First-principles data

rhombohedral Y2TeH4 (R-3m)
functional: MACE-MPA-0 (machine-learned potential)
minimum optical phonon frequency ω_min at the Γ point (imaginary modes negative): 97.64 cm^-1

CdI2-type SiS2 (P-3m1)
functional: optB88-vdW
minimum optical phonon frequency ω_min at the Γ point (imaginary modes negative): 229.3 cm^-1

Zr2AlC (R3m)
functional: DFT-PBEsol
minimum optical phonon frequency ω_min at the Γ point (imaginary modes negative): 156.1 cm^-1

trigonal Fe2Si (P-3m1), +0.5% (0001) biaxial strain
functional: SevenNet-l3i5 (machine-learned potential)
minimum optical phonon frequency ω_min at the Γ point (imaginary modes negative): 149.5 cm^-1

monoclinic Sn2HfGeN4 (Cm), uniaxially strained by +3% along [010]
functional: DFT-PBEsol
minimum optical phonon frequency ω_min at the Γ point (imaginary modes negative): 73.87 cm^-1
mean electronic dielectric constant ε_∞: 9.710
n_∞ (orientational average): 3.116

trigonal InGa2TeSe2 (P3m1), (0001) in-plane biaxial strain of +3.6%, no out-of-plane cell relaxation
functional: rVV10
minimum optical phonon frequency ω_min at the Γ point (imaginary modes negative): 13.09 cm^-1

orthorhombic K4Cu4SeS3 (Imm2), +2.4% (010) biaxial strain
functional: DFT (r2SCAN)
minimum optical phonon frequency ω_min at the Γ point (imaginary modes negative): 59.41 cm^-1

trigonal Hf3TiSe5Te3 (P3m1)
functional: r2SCAN+rVV10
minimum optical phonon frequency ω_min at the Γ point (imaginary modes negative): 14.27 cm^-1

orthorhombic Be2Zn2STe3 (Pmm2)
functional: PET-MAD-S 1.6 (machine-learned potential)
minimum optical phonon frequency ω_min at the Γ point (imaginary modes negative): 54.14 cm^-1

hexagonal Nb5Zn (P-62m)
functional: DFT (r2SCAN)
minimum optical phonon frequency ω_min at the Γ point (imaginary modes negative): -89.96 cm^-1

rhombohedral WRu3Si4 (R3), under +0.75% shear between [11-20] and [1-100]
functional: PET-MAD-S 1.6 (machine-learned potential)
minimum optical phonon frequency ω_min at the Γ point (imaginary modes negative): 110.5 cm^-1

La6N4SeS (C2/m)
functional: DFT (r2SCAN)
minimum optical phonon frequency ω_min at the Γ point (imaginary modes negative): 76.11 cm^-1

orthorhombic Y2NiZnSi2 (Pmm2), at 7.5 GPa
functional: DFT-PBEsol
remark: doubtful: it relaxed to a cell whose proportions differ from the given one's by over 8%
minimum optical phonon frequency ω_min at the Γ point (imaginary modes negative): 126.5 cm^-1

tetragonal ordered HfIn0.5Ga0.5 (P4/mmm)
functional: WC
minimum optical phonon frequency ω_min at the Γ point (imaginary modes negative): 80.54 cm^-1

tetragonal HfNbCu (P4/nmm), at the lattice parameters of HfMoCu
functional: PET-MAD-S 1.6 (machine-learned potential)
minimum optical phonon frequency ω_min at the Γ point (imaginary modes negative): 67.08 cm^-1

orthorhombic AsTe3 (Pmmm), at the lattice parameters of SbTe3
functional: N12
minimum optical phonon frequency ω_min at the Γ point (imaginary modes negative): -92.95 cm^-1